First-principles data

Formula	Space group	Case	Method	Remark	Result	measured
Sr4Mg4SnSb3	Pm	-	r2SCAN meta-GGA	-	volumetric mass density 4.308 g/cm3; mean nearest-neighbour distance 3.079 Å; lattice constant a 7.905 Å; b-axis lattice constant 4.693 Å; c 9.681 Å; angle β between the conventional lattice vectors a and c 90.96 deg	-
cubic MnAl	#221	+1.5% [111] uniaxial strain, lateral dimensions fixed	WC	-	density of states within about 0.2 eV of the Fermi energy 1.037 states/eV per atom; average vF 2.610 10⁵ m/s; spin polarisation near the Fermi level -81.14 %; max. atomic spin moment ms 1.839 μ_B; energy relative to the unstrained structure 2.610 meV per atom; uniaxial stress (tension positive) 4.394 GPa	unstrained MnAl (τ, P4/mmm): ordered moment 1.94 μB (for Mn)
trigonal AlScPt2Ga2	#164	-	DFT-LDA	-	calculated band gap 0.00 eV	-
Sc2ZrPd	P4/mmm	-	MACE-MPA-0 (machine-learned potential)	-	incompressibility 80 GPa	-
chalcopyrite LiInTe2	I-42d	-	r²SCAN+D3(BJ)-ATM	-	cell volume per atom 32.7 Å^3/atom	-
tetragonal Hf9Pd11	#87	-	DFT (PBEsol)	-	density of states within about 0.4 eV of the Fermi energy 0.725 states/eV per atom	-
trigonal BaAt2	#164	-	PET-MAD-S 1.6+D3(BJ) (machine-learned potential)	-	cell volume per atom 56.3 Å^3/atom	-
triclinic C4H8N10S8	#2	-	DFT-LDA	-	electron effective mass 1.58 m_e	-
tetragonal Mg4IrCu3	#123	-	SevenNet-0 (machine-learned potential)	without LO-TO splitting	top zone-centre optical mode 298 1/cm	-
orthorhombic NiSi	#59	shear strain of +1.2% between the [100] and [001] directions	OFR2	-	density of states within about 0.2 eV of the Fermi energy 0.272 states/eV per atom; average vF 5.861 10⁵ m/s; energy relative to the unstrained structure 0.599 meV per atom; shear stress 1.428 GPa	-
chalcopyrite AgGaS2	-	biaxially strained by +1.2% in the (100) plane	r2SCAN meta-GGA	-	calculated band gap 1.50 eV	unstrained AgGaS2 (chalcopyrite, I-42d): band gap 2.55 eV
hexagonal UNiSb	#194	-	PBEsol+SOC	-	magnetization M 0.56 Bohr magnetons per atom	-
FePtGa2	P4/mmm	-	SevenNet-0 (machine-learned potential)	-	cell volume per atom 14.2 Å^3/atom	-
CsTiSe2	C2/c	-	DFT (PBEsol)	-	max. atomic spin moment ms 0.814 μ_B	-
ScSb3Se4Te2	-	sheet, +3% uniaxial strain in its plane, at right angles to a shortest lattice vector	r2SCAN meta-GGA	doubtful	ionization potential 5.89 eV	-
cubic Pb2FeNbO6	#225	+1.6% [110] uniaxial strain	DFT (PBEsol)	not the ground state	magnetization M 0.48 Bohr magnetons per atom	-